Calculated properties

Hf3Pt4Zn2 (space group C2/m)
functional: r2SCAN
real dielectric function ε_1(633 nm): -1.5
imaginary part of the dielectric function at 633 nm: 16

AuAg₂GeTe₄ (space group I4̄2m)
functional: r2SCAN+rVV10
real dielectric function ε_1(633 nm): 2.7
imaginary part of the dielectric function at 633 nm: 5.4

CrW₂V (space group Fm3̄m)
functional: r2SCAN
real dielectric function ε_1(633 nm): 4.4
imaginary part of the dielectric function at 633 nm: 27

B2 HgMg
functional: r2SCAN
real dielectric function ε_1(633 nm): -27
imaginary part of the dielectric function at 633 nm: 6.3